Simulation summary

With PBEsol, we obtain for In₄AlP₅ in R3m an E_form of -0.26 eV/atom.